First-principles data

Q: What does r²SCAN give for Cr4CP3 (C2)?
A: The mean bond length at the P site for 9-fold coordination is 2.383 Å and the mean bond length at the C site for 9-fold coordination is 2.348 Å.

Q: What does r²SCAN give for Cu2GeHgSe3Te (Cm)?
A: The DOS within ~0.4 eV of EF is 0.125 states/eV per atom.